DFT results

r²SCAN+rVV10 predicts that a shorted capacitor of polar (Pca21) ZrO2 (001) between Co-ended CoSi2(001) electrodes (8 cation planes thick, fluorite-type CoSi2 strained to fit the film, abrupt single-domain model, polarization counted from cubic fluorite, polarized from bottom to top, with one O moved from the film's outermost layer into the electrode at the bottom interface, one per 53 Å², neutral cell) (remark: not checked against measurements) has a distance from the moved O to the nearest Co (after relaxation) of 1.82 Å.

r²SCAN on HSE06 geometries gives the Zr-Zr pair (Zr_Hf–Zr_Hf) in monoclinic HfO2 [P21/c] (charge -1, spin 1/2, about C1 symmetry, nucleus: Hf with 7 O at 2.03 to 2.25 Å, 3.35 Å from the atom with the most spin) (remark: hardly checked against measurements for such a metal; the isotropic part lacks core polarization) an isotropic ¹⁷⁷Hf hyperfine coupling a of -9.17 MHz and an axial ¹⁷⁷Hf hyperfine coupling b (A∥ = a + 2b) of 0.76 MHz.

r²SCAN molecular dynamics predicts that the recoil ejection of AlF from the surface of fluorinated (0001) surface of α-Al2O3 with 15.3 bridging F per nm² (collective outward surface-normal recoil of 7.416 eV on AlF with its co-shared ligands, 3 Al-O, 2 Al-F and 1 F-Al substrate bonds, Al 0.84 Å below the highest atom, 1.37 nm² cell, 0 K, one trajectory, ejecta = kicked atoms and ligands that came along, less those that separated) (remark: may be off, as the trajectory didn't conserve energy well) has a force pulling the departing fragment back (at 9.66 fs) of 5.70 eV/Å, a force pulling the departing fragment back (at 23.48 fs) of 2.99 eV/Å, a force pulling the departing fragment back (at 39.44 fs) of 1.86 eV/Å, a force pulling the departing fragment back (at 59.3 fs) of -0.43 eV/Å, a force pulling the departing fragment back (at 77.01 fs) of 1.91 eV/Å and a force pulling the departing fragment back (at 106.74 fs) of -1.19 eV/Å.

optB86b-vdW on r²SCAN geometries gives vacancy-mediated migration of Bi in tetragonal CuAl2 [I4/mcm] (on the Al sublattice, in a pair with one Al vacancy) (remark: the same calculation in r2SCAN missed its lab check; an upper bound) an activation energy of diffusion at a fixed vacancy concentration of 0.38 eV.